Simulation summary

- Ti5Se4 in I4/m, (101) surface, 9.7 Å film: PBEsol surface formation energy 1.57 J/m²
- (100)-oriented Nb2WMo6 surface in #12, slab thickness = 6.1 Å: HSEsol (remark: doubtful: it includes the strain energy of another functional's geometry) surface formation energy 3.69 J/m²
- Y2SnC in P63/mmc, (11-20) surface, 7.2 Å film: LDA (remark: doubtful: it includes the strain energy of another functional's geometry) surface formation energy 1.22 J/m²
- (11-20)-oriented La4Zn3Ga surface in #166, slab thickness = 5.2 Å: PBEsol surface formation energy 0.94 J/m²
- (10-10)-oriented AuNiBi2 surface in #164, slab thickness = 7.5 Å: HSE06 (remark: doubtful: it includes the strain energy of another functional's geometry) surface formation energy 0.49 J/m²
- (110)-oriented PtIn5 surface in #140, slab thickness = 3.5 Å: r2SCAN surface formation energy 0.64 J/m²
- (100)-oriented LaFe2PN surface in #63, slab thickness = 3.7 Å: AM05 (remark: doubtful: it includes the strain energy of another functional's geometry) surface formation energy 1.87 J/m²
- (110)-oriented Au5Ag4Al surface in #123, slab thickness = 6.2 Å: EAM (force field) surface formation energy 1.02 J/m²